First-principles data

Calculations on Al at the (11-23)[1-100] symmetric tilt grain boundary in hcp Ru (one solute atom per 0.83 nm²) with DFT-PBEsol (remark: only its sign in r2SCAN was checked against measurements) yield an effect of solute on work of separation, per solute atom, Rice-Wang (positive = cohesion-enhancing, negative = embrittling), ground-state solute site on either fracture surface of -0.71 eV.

With DFT-r2SCAN, we obtain for interstitial C at the coincidence interface of B20 CoSi(001) with Ta-terminated WC-type TaN(0001) (interfacial solute density of one atom per 1.54 nm², 8:21 surface cells in coincidence at 0°, TaN side strained by -0.5% and -1.5%) (remark: this method missed its lab check; an idealized interface, with no sites tried inside the TaN; the host has moments that may be an artifact; the interface was relaxed in a higher electronic state; a lower, rearranged form isn't counted; the conductor would break within itself first) a change in ideal work of separation per segregant atom, Rice-Wang thermodynamic model, segregant on the TaN fracture surface (negative if embrittling) of -1.01 eV and a change in interfacial work of separation ΔW_sep per area, solute on the TaN side after fracture of -0.11 J/m².

With DFT-PBEsol, we obtain for Cu at the coincidence interface of Rh(111) with O-terminated α-quartz SiO2(0001) (one solute atom per 0.81 nm², matched at 13:4 surface cells, rotated by 13.9°, SiO2 strained by -1.5% and -1.5%) (remark: the same calculation in r2SCAN missed its lab check; an idealized interface, with no sites tried inside the SiO2; the fracture surfaces are metastable; the bare oxygen-rich face may have a lower form) a change in ideal work of separation per segregant atom, Rice-Wang thermodynamic model, segregant on the Rh fracture surface (negative if embrittling) of -0.74 eV.

Calculations on magnesium solute at the Σ5 (310)[001] coincidence-site-lattice symmetric tilt boundary in bcc molybdenum (area per solute atom of 0.78 nm²) with DFT-r2SCAN (remark: only its sign was checked against measurements) yield an effect of solute on work of separation, per solute atom, Rice-Wang (positive = cohesion-enhancing, negative = embrittling), ground-state solute site on either fracture surface of -1.91 eV and a change in work of separation per unit area (solute at its most stable site on either fracture surface) of -0.39 J/m².

With DFT-r2SCAN, we obtain for interfacial C in the Ir(111)/SiO2(0001) coincidence interface (crystalline SiO2, α-quartz structure, O-terminated) (interfacial solute density of one atom per 0.83 nm², 13:4 surface cells in coincidence at 13.9°, SiO2 side strained by -0.4% and -0.4%) (remark: this method missed its lab check; an idealized interface, with no sites tried inside the SiO2; the partner has distorted; a lower, rearranged form isn't counted; the fracture surfaces are metastable; the bare oxygen-rich face may have a lower form) a change in ideal work of separation per segregant atom, Rice-Wang thermodynamic model, segregant on the Ir fracture surface (negative if embrittling) of -0.10 eV and a W_sep(segregated) − W_sep(clean), solute on the Ir free surface of -0.02 J/m².

With DFT-PBEsol, we obtain for Cl substituting for Al at the (211) twin boundary in θ-CuAl2 (one solute atom per 0.74 nm²) (remark: not checked against measurements) an effect of solute on work of separation, per solute atom, Rice-Wang (positive = cohesion-enhancing, negative = embrittling), ground-state solute site on either fracture surface of -2.32 eV.

Calculations on Al impurity at the coincidence-matched Ru(0001)/Ta(110) (bcc) heterointerface (interfacial solute density of one atom per 0.76 nm², 6:5 surface cells in coincidence at 19.5°, tantalum layer strained by 0.2% and -1.8%) with DFT-PBEsol (remark: the same calculation in r2SCAN missed its lab check; an idealized interface, with no sites tried inside the Ta; the conductor would break within itself first) yield a change in ideal work of separation per segregant atom, Rice-Wang thermodynamic model, segregant on the Ta fracture surface (negative if embrittling) of 0.79 eV.

Calculations on Cl substituting for Si at the coincidence interface of Si-terminated NiSi2(111) with Ti-terminated TiN(111) (interfacial solute density of one atom per 0.88 nm², 7:12 surface cells in coincidence at 10.9°, TiN side strained by -2.8% and -2.8%) with DFT-r2SCAN (remark: this method missed its lab check; an idealized interface, with no sites tried inside the TiN; the conductor would break within itself first) yield a change in ideal work of separation per segregant atom, Rice-Wang thermodynamic model, segregant on the TiN fracture surface (negative if embrittling) of -4.03 eV and a change in interfacial work of separation ΔW_sep per area, solute on the TiN side after fracture of -0.73 J/m².